At the r²SCAN+D3(BJ)-ATM level, neutral antisite S on the Se sublattice (site 5 of 5) in a sheet of S5 Se5 Sn4 Ti1 (cell size N_atoms = 30) shows an ionization potential (IP) of 6.41 eV.
According to DFT (LDA), a (001) film of AgCl (about 8 Å thick) has an ionization potential (IP) of 5.53 eV.
At the r²SCAN+rVV10+SOC level, Cd1 Hg1 Mg1 S3(010) surface [No. 44] (8.2 Å slab) shows an ionization potential (IP) of 6.06 eV.
At the BEEF-vdW level, Bi1 S3 Sc1(100) surface [No. 11] (6.1 Å slab) shows an ionization potential (IP) of 6.20 eV.